Calculated properties

* α-cristobalite SiO2(101) with single silanols (one OH per surface Si) at 4.9 per nm², reaction O-H* + Co(EtCp)2 → O-Co(EtCp)* + EtCpH (first ligand exchange), slab model with a 1.63 nm² lateral cell: r²SCAN+rVV10 (remark: its electronic state is in doubt) zero-point energy correction to the reaction energy from the separated reactants to the separated products -0.01 eV
* adsorbed acetylacetonate decomposing to CH3C(O)CHC(CH2)O* + H* on an Al/Ru-terminated RuAl(110) slab, acac: acetylacetonate: rev-vdW-DF2 (remark: this method missed its lab check) Ea from the adsorbed reactant 0.48 eV
* the reaction Ni(acac)2* + H* → Ni(acac)* + Hacac* on Al-terminated NiAl(100), Hacac: acetylacetone (enol), acac: acetylacetonate: r²SCAN+rVV10//rev-vdW-DF2 (remark: the same calculation in rev-vdW-DF2 missed its lab check; the path may rise further; an H atom lies under the surface at this top, so a lower path may exist; the barrier may be far too high, as the path may not begin at the reactant's lowest pose; only an estimate, as no saddle converged) transition-state energy relative to the separately adsorbed reactants 2.70 eV
* HCN adsorbed on the Rh(100) surface: r²SCAN+rVV10//rev-vdW-DF2 (remark: the same calculation in rev-vdW-DF2 missed its lab check) adsorption energy E_ads (negative = bound) -2.47 eV, formation energy w.r.t. CH4(g) + NH3(g) + H2(g) 1.12 eV
* clean monoclinic HfO2(001) surface, surface Hf atom (bonded to 6 O; 0.9 Å below the adsorbate-free surface's top heavy atom) beside reacted BF3 (split into BF2 (on Hf and O) and F (on Hf)), adsorbed at a surface density of 0.95 × 10¹⁴ per cm²: r²SCAN+rVV10 (remark: the surface is metastable, as it has a lower form; other products may be lower) Hf-O bond length (min) 1.96 Å, d_max(Hf–O) 2.28 Å
* TaN in P-62m, Li migration by the interstitial mechanism: r²SCAN (remark: not checked against measurements; may not be converged with the cell's size) formation energy of the highest transition state for Li migration, referenced to bulk Li 5.93 eV
* TiSi2O6 (amorphous), reaction Si-O + H2O → Si-OH + H-O of one molecule with one Si-O bond, one site selected for a low-lying product, d(Si–O) = 1.64 Å, ∠Si–O–Ti = 140°, attacked Si with 4 O neighbors, leaving O with 1 Si and 1 Ti: r²SCAN+rVV10 (remark: a learned potential made the glass) ZPE(TS) − ZPE(free gas) − ZPE(empty glass) 0.07 eV, ZPE correction to the reaction energy (from the gas-phase molecule and pristine glass) 0.08 eV
* non-crystalline In-Ga oxide of metal composition In:Ga = 1:1, Ga atom (neighbours O at 1.81, 1.83, 1.83 and 1.84 Å; nearest metal Ga at 3.10 Å; 2.43 Å from the defect) at interstitial H (charge +1; as a hydroxyl; nearest metals Ga at 2.4 Å, Ga at 2.5 Å, In at 2.6 Å, In at 2.6 Å and In at 2.7 Å): HSE06 on r²SCAN geometries (remark: such values missed their lab check; a learned potential made the glass; the sign means little, as η is near 1) ⁷¹Ga QCC (C_Q) -12.8 MHz, quadrupolar asymmetry 0.99
* hydrolytic cleavage of the indium–nitrogen bond of the InN model compound InCl2(H2O)-NHIn(OH)2(H2O) by H3O⁺ in aqueous acid, 3 extra explicit H2O, [etchant] = 1 M, hydrolysis pathway: PBE0-D3(BJ)/SMD//B3LYP-D4 (remark: this method missed its lab check; the change with temperature is unreliable; the metal has fewer neighbors than in many solids, so may react far more easily than its film; the metal may hold too few waters; ωB97M-V's barriers on metals are below measured ones; forms with a further bridge, which can be much lower, were left out) log10 of the Eyring rate constant per bond (s⁻¹) at 80 °C and 1 M etchant 3.0, log10 of the Eyring rate constant per bond (s⁻¹) at 160 °C and 1 M etchant 4.7
* reaction Ni(CO)4* → Ni(CO)3* + CO* on Ni-terminated δ-Ni2Si(100) (axes b < a < c) precovered with 4.8 I per nm², slab area 1.05 × 10⁻¹⁴ cm² per cell: rev-vdW-DF2 (remark: this method missed its lab check on clean surfaces' barriers; the layer rearranges into a higher form than its reference, and a lower one may exist; it may split as it lands; the saddle has no imaginary mode on a rigid slab) Ea from the adsorbed reactant 0.05 eV
* m-ZrO2, Se_{O}, on O bonded to 4 Zr at 2.21 Å on average, magnetization 0 μB per cell at charge +4 and 1 μB per cell at charge +3, not the lowest-energy form at charge +3: r²SCAN (remark: it has rearranged away from the named sites; one charge is never the lowest (negative U); this method missed its lab check) transition level ε(+4/+3) measured from the VBM 1.90 eV, transition level ε(+4/+3) measured down from the CBM 2.25 eV
* freestanding (101)-oriented tetragonal Hf0.5Zr0.5O2 (P42/nmc) thin film with a thickness of 6 cation layers, indexed on a 3.6 × 3.6 × 5.2 Å cell, Hf and Zr in alternate planes, with 2 H2O taken up on each face, doped with 1 Sr for Hf and 1 O vacancy per 45 Å² cell, dopants in the outermost cation layer at the face with the higher vacuum level before doping: r²SCAN on r²SCAN+rVV10 geometries (remark: not checked against measurements) solution energy with chemical potentials set by B1 SrO and m-HfO2 -1.505 eV per Sr